1. K$_2$BaTa$_2$O$_7$ (space group I4/mmm): r2SCAN elastic constant (C11) 297 GPa, elastic constant (C12) 59.8 GPa, elastic constant (C13) 49.5 GPa, elastic constant (C33) 141 GPa, elastic constant (C44) 31.9 GPa, elastic constant (C66) 86.4 GPa
2. Gd$_3$YAl$_4$O$_{12}$ (space group Pm): r2SCAN effective density of valence states at 300 K 3e+20 per cm³, distance to the next valence band of its spin 0.00 eV, distance to the valence top of the other spin 0.01 eV